Relaxed structures from a DFT study of the aqueous cleavage of the Si-C bond of SiF3-CH2NH2 (a cluster model of a low-k film, as made or after a plasma) by acid hydrolysis with H3O⁺; 3 further explicit waters

They can include metastable forms and fragments. Learned potentials proposed many of the starting structures.

The reactants' complex (1 C, 3 F, 13 H, 1 N, 4 O and 1 Si atoms, charge +1, singlet), relaxed in B3LYP-D4 in a continuum of water:
23
pbc="F F F"
N 0.726 -1.392 0.08
C 0.737 -0.988 -1.349
Si -0.653 0.115 -1.9
F -0.225 0.983 -3.16
F -1.865 -0.78 -2.432
F -1.31 1.054 -0.801
O 1.03 0.966 1.584
O 1.305 2.088 -0.874
O -1.539 0.383 2.465
O -1.935 -1.703 0.742
H 0.954 -0.588 0.712
H 1.419 -2.13 0.251
H 0.682 -1.898 -1.967
H 1.694 -0.497 -1.57
H 1.195 1.519 0.78
H -0.647 0.689 2.179
H -2.124 1.143 2.325
H -0.219 -1.743 0.377
H 0.962 2.982 -1.03
H 1.755 1.152 2.2
H 2.2 2.098 -1.249
H -1.906 -0.971 1.41
H -2.237 -2.485 1.227

The products' complex (1 C, 3 F, 13 H, 1 N, 4 O and 1 Si atoms, charge +1, singlet), relaxed in B3LYP-D4 in a continuum of water:
23
pbc="F F F"
N 1.663 -0.297 0.873
C 1.31 -1.734 0.754
Si -1.794 1.11 0.993
F -0.654 1.832 -0.015
F -2.969 0.358 1.967
F -2.651 2.503 1.038
O 1.602 0.603 -1.883
O -0.716 -0.43 -2.264
O -2.109 0.002 -0.248
O -0.595 0.844 2.127
H 2.561 -0.166 1.354
H 1.739 0.138 -0.067
H 1.232 -2.168 1.758
H 2.088 -2.25 0.179
H 1.62 1.566 -2.013
H -2.767 -0.684 -0.057
H -1.314 -0.229 -1.413
H 0.93 0.217 1.409
H -1.141 -0.03 -3.043
H 2.294 0.249 -2.466
H 0.208 0.005 -2.147
H -0.885 0.378 2.926
H 0.347 -1.814 0.236

An intermediate (1 C, 3 F, 13 H, 1 N, 4 O and 1 Si atoms, charge +1, singlet), relaxed in B3LYP-D4 in a continuum of water:
23
pbc="F F F"
N 1.608 0.308 1.244
C 1.474 1.478 0.324
Si -0.272 1.863 -0.302
F -0.99 0.828 0.883
F 0.384 2.922 -1.465
F -1.115 3.113 0.346
O 1.199 -2.114 -0.294
O -2.506 -1.445 0.983
O -1.195 -1.617 -1.2
O -1.008 0.929 -1.498
H 2.552 0.253 1.647
H 0.943 0.359 2.025
H 1.858 2.363 0.854
H 2.144 1.299 -0.527
H 1.436 -0.591 0.748
H 1.88 -2.194 -0.983
H 1.267 -2.931 0.228
H -2.153 -0.545 1.143
H -1.793 -1.669 -0.362
H -1.137 -0.615 -1.398
H -0.265 -1.884 -0.893
H -0.842 1.227 -2.405
H -3.467 -1.34 0.901

An intermediate (1 C, 3 F, 13 H, 1 N, 4 O and 1 Si atoms, charge +1, singlet), relaxed in B3LYP-D4 in a continuum of water:
23
pbc="F F F"
N -2.336 -0.74 -0.191
C -1.603 -0.386 1.06
Si 0.171 -1.019 1.195
F 0.1 -1.865 -0.271
F 0.395 -0.154 2.628
F 0.505 -2.416 1.977
O -0.993 0.374 -2.479
O 1.686 0.058 -1.976
O 1.479 -0.119 0.513
O 2.706 1.827 1.621
H -2.396 -1.757 -0.326
H -1.871 -0.345 -1.039
H -1.6 0.711 1.136
H -2.19 -0.76 1.912
H -1.251 1.301 -2.612
H -1.277 -0.08 -3.289
H 1.617 -0.058 -0.53
H 2.178 0.851 -2.242
H 0.748 0.217 -2.252
H 1.942 0.656 1.002
H 2.102 2.529 1.916
H -3.298 -0.381 -0.174
H 3.183 1.557 2.422

An intermediate (1 C, 3 F, 13 H, 1 N, 4 O and 1 Si atoms, charge +1, singlet), relaxed in B3LYP-D4 in a continuum of water:
23
pbc="F F F"
N 1.11 1.558 -2.014
C 0.694 2.285 -0.77
Si -0.235 1.157 0.477
F -1.508 2.207 0.757
F -1.056 0.294 -0.713
F 0.617 1.666 1.834
O 1.155 -0.172 0.272
O -1.959 -2.416 0.808
O -1.072 -0.075 1.688
O 0.497 -2.556 -0.449
H 1.732 0.771 -1.786
H 0.3 1.162 -2.507
H 1.61 2.706 -0.335
H 0.059 3.12 -1.096
H 1.608 2.164 -2.678
H 0.92 -1.13 0
H 1.804 -0.211 0.993
H -2.741 -2.372 0.232
H -2.192 -3.044 1.511
H -1.42 -0.953 1.349
H -0.604 -0.239 2.523
H 1.064 -3.25 -0.077
H -0.382 -2.673 -0.021

The products' complex (1 C, 3 F, 13 H, 1 N, 4 O and 1 Si atoms, charge +1, singlet), relaxed in B3LYP-D4 in a continuum of water:
23
pbc="F F F"
N -2.283 0.772 -0.547
C -2.535 -0.681 -0.72
Si 0.779 0.097 1.873
F 1.979 -1.043 2.166
F 1.483 1.141 2.909
F -0.341 1.283 1.433
O 3.17 -1.252 -0.808
O -0.446 -0.888 2.379
O 0.258 1.434 -1.724
O 1.318 0.119 0.228
H -1.527 1.102 -1.179
H -1.948 0.989 0.405
H -3.302 -0.998 -0.004
H -2.877 -0.861 -1.747
H -0.163 -1.755 2.705
H 4.05 -1.003 -0.479
H 3.093 -2.203 -0.625
H -1.6 -1.222 -0.534
H 0.505 2.373 -1.769
H 0.524 1.055 -2.578
H -3.125 1.331 -0.727
H 0.898 0.679 -0.514
H 2.091 -0.467 -0.141
